Calculated properties

| compound | system | theory | remark | result |
|---|---|---|---|---|
| hydroxylated α-Al2O3(0001), with 15.3 bridging OH per nm² | band of the Al-O stretch of OH bonded to two Al (4 modes per cell) at the reacting site after the step O-H* + MoOCl4 → O-MoOCl3* + HCl, 1.4 nm² cell | r2SCAN+rVV10 | such values missed their lab check in r2SCAN+rVV10; the product may have lower forms; less sure, as it couples to atoms that were held | harmonic wave number of the lowest-energy mode in the band 669 cm-1; highest harmonic frequency in the band 723 cm-1; harmonic frequency ω seen with the IR field perpendicular to the surface plane 696 cm-1; ν̃_harm for in-plane polarised light 689 cm-1 |
| bare W(110) | band of the C-C stretch of CH bonded to two C and W (mixed with the bend of CH bonded to two C and three W; the lower in wavenumber of 2 such; 2 modes per cell) at the reacting site after the step RuCp2 → Ru(C5H5)* + C5H5*, 1.1 nm² cell | r2SCAN+rVV10 | such values missed their lab check in r2SCAN+rVV10; the product may have lower forms | harmonic wave number of the lowest-energy mode in the band 924 cm-1; highest harmonic frequency in the band 957 cm-1 |
| H-saturated Si(100)-2×1 (two H per dimer, one on each Si) | band of the skeletal bend at C bonded to two C and O (mixed with the skeletal bend at Ir bonded to four O and Si; the 4th highest in wavenumber of 4 such; 2 modes per cell) at the reacting site after the step Si-H* + Ir(acac)3 → Si-Ir(acac)2* + Hacac, 1.2 nm² cell | r2SCAN+rVV10 | the product may have lower forms | harmonic wave number of the lowest-energy mode in the band 424 cm-1; highest harmonic frequency in the band 454 cm-1 |
| Si0.5Ge0.5(100) with OH bonded to each dimer's Si and H bonded to its Ge, alternating from side to side along the dimer row | band of the antisymmetric C-H stretch of CH3 bonded to Si (6 modes per cell) at the reacting site after the step O-H* + SiMe3(NMe2) → O-SiMe3* + HNMe2, 1.2 nm² cell | r2SCAN+rVV10 | one random arrangement of the alloy; the product may have lower forms | harmonic wave number of the lowest-energy mode in the band 3075 cm-1; highest harmonic frequency in the band 3105 cm-1; harmonic frequency ω seen with the IR field perpendicular to the surface plane 3080 cm-1; ν̃_harm for in-plane polarised light 3097 cm-1 |
| hydroxylated (101) face of α-cristobalite SiO2 with 4.9 OH nm⁻² present as single silanols | band of the bend of OH bonded to Hf and Si (mixed with the Si-O stretch of OH bonded to Si; bend of OH bonded to Si; the higher in wavenumber of 2 such; 2 modes per cell) at the reacting site before the step Hf-O-H* + SiCl4 → Hf-O-SiCl3* + HCl (earlier: HfCl4 binds at O-H and loses Cl as HCl, then H2O replaces the grafted group's Cl with OH, releasing HCl (three times)), 1.6 nm² cell | r2SCAN+rVV10 | such values missed their lab check in r2SCAN+rVV10 | harmonic wave number of the lowest-energy mode in the band 996 cm-1; highest harmonic frequency in the band 1015 cm-1; harmonic frequency ω seen with the IR field perpendicular to the surface plane 996 cm-1; ν̃_harm for in-plane polarised light 1005 cm-1 |
| bare Ru(0001) | band of the in-plane vibration of H bonded to three Ru (the lower in wavenumber of 2 such; 3 modes per cell) at the reacting site before the step SiH2* → SiH* + H* (earlier: SiH4 dissociates at its bond to H, then the fragment gives H to the face), 1.0 nm² cell | r2SCAN+rVV10 | such values missed their lab check in r2SCAN+rVV10; one H had left the Si atom beforehand, which the equation doesn't show | harmonic wave number of the lowest-energy mode in the band 691 cm-1; highest harmonic frequency in the band 697 cm-1 |
| hydroxylated m-HfO2(001) surface at a bridging OH coverage of 7.6 nm⁻² | band of the bend of OH bonded to two Hf (the 3rd highest in wavenumber of 3 such; 4 modes per cell), 1.1 nm² cell | r2SCAN+rVV10 | such values missed their lab check in r2SCAN+rVV10; less sure, as it couples to atoms that were held | harmonic wave number of the lowest-energy mode in the band 623 cm-1; highest harmonic frequency in the band 644 cm-1 |
| β-Si3N4(0001) with NH2 and NH coverages of 6.0 and 6.0 nm⁻² | band of the rock of NH2 bonded to Si (3 modes per cell) at the reacting site after the step N-H* + SiMe3(NMe2) → N-SiMe2(NMe2)* + CH4, 1.5 nm² cell | r2SCAN+rVV10 | such values missed their lab check in r2SCAN+rVV10; the product may have lower forms | harmonic wave number of the lowest-energy mode in the band 890 cm-1; highest harmonic frequency in the band 907 cm-1; harmonic frequency ω seen with the IR field perpendicular to the surface plane 904 cm-1; ν̃_harm for in-plane polarised light 895 cm-1 |
| pristine Mo(110) | band of the bend of CH bonded to two C and two Mo (mixed with the C-C stretch of CH bonded to two C and two Mo; the 3rd highest in wavenumber of 7 such; 2 modes per cell) at the reacting site before the step C5H5* + H* → CpH (earlier: CpH dissociates at a bond to H), 1.1 nm² cell | r2SCAN+rVV10 | such values missed their lab check in r2SCAN+rVV10 | harmonic wave number of the lowest-energy mode in the band 1223 cm-1; highest harmonic frequency in the band 1247 cm-1 |
| OH-terminated amorphous InGaZnO4 (6.9 OH nm⁻²) | band of the scissor of CH2 bonded to C and N (mixed with the antisymmetric deformation of CH3 bonded to C; 2 modes per cell) at the reacting site before the step O-H* + O-SiH2(NEt2)* → (O)2SiH2* + HNEt2 (earlier: SiH2(NEt2)2 binds at O-H and loses NEt2 as HNEt2), 1.2 nm² cell | r2SCAN+rVV10 | such values missed their lab check in r2SCAN+rVV10; one small patch, and a learned potential made the glass | harmonic wave number of the lowest-energy mode in the band 1471 cm-1; highest harmonic frequency in the band 1493 cm-1 |
| bare Ir(111) | band of the antisymmetric deformation of CH3 bonded to C (4 modes per cell) at the reacting site after the step ZnEt* → Zn* + Et* (earlier: ZnEt2 dissociates at its bond to Et), 1.0 nm² cell | r2SCAN+rVV10 | such values missed their lab check in r2SCAN+rVV10; noisy force constants; the product may have lower forms | harmonic wave number of the lowest-energy mode in the band 1442 cm-1; highest harmonic frequency in the band 1452 cm-1 |
| (OH + H)/AlN(10-10) at full coverage (one OH atop each surface Al, one H atop each surface N) | band of the rock of CH3 bonded to Si (mixed with the antisymmetric Si-C stretch of CH3 bonded to Si; the lower in wavenumber of 2 such; 2 modes per cell) at the reacting site after the step O-H* + SiMe3(NMe2) → O-SiMe3* + HNMe2, 0.9 nm² cell | r2SCAN+rVV10 | the product may have lower forms | harmonic wave number of the lowest-energy mode in the band 743 cm-1; highest harmonic frequency in the band 758 cm-1 |
| bare Ge(100), with buckled dimers (p(2×2)) | band of the umbrella of CH3 bonded to N (4 modes per cell) at the reacting site after the step Hf(NEtMe)4 → Hf(NEtMe)3* + NEtMe*, 1.3 nm² cell | r2SCAN+rVV10 | the product may have lower forms | harmonic wave number of the lowest-energy mode in the band 1417 cm-1; highest harmonic frequency in the band 1435 cm-1 |
| clean β-Ga2O3(010) slab | band of the antisymmetric C-H stretch of CH3 bonded to N (the higher in wavenumber of 2 such; 2 modes per cell) at the reacting site after the step SiMe3(NMe2) → SiMe3* + NMe2*, 1.4 nm² cell | r2SCAN+rVV10 | such values missed their lab check in r2SCAN+rVV10; the product may have lower forms | harmonic wave number of the lowest-energy mode in the band 3131 cm-1; highest harmonic frequency in the band 3141 cm-1 |
| 4H-SiC(0001) slab with one OH adsorbed on every first-layer Si atom | band of the rock of CH3 bonded to N (mixed with the antisymmetric N-C stretch of CH3 bonded to N; the lower in wavenumber of 2 such; 9 modes per cell) at the reacting site after the step O-H* + Hf(NMe2)4 → O-Hf(NMe2)3* + HNMe2, 1.0 nm² cell | r2SCAN+rVV10 | an idealized termination; the product may have lower forms | harmonic wave number of the lowest-energy mode in the band 1069 cm-1; highest harmonic frequency in the band 1151 cm-1 |
| pristine Ag(111) | band of the antisymmetric deformation of CH3 bonded to N (mixed with the antisymmetric deformation of CH3 bonded to Si; the lower in wavenumber of 2 such; 2 modes per cell) at the reacting site after the step SiMe3(NMe2) → SiMe3* + NMe2*, 1.2 nm² cell | r2SCAN+rVV10 | such values missed their lab check in r2SCAN+rVV10; the product may have lower forms | harmonic wave number of the lowest-energy mode in the band 1415 cm-1; highest harmonic frequency in the band 1428 cm-1 |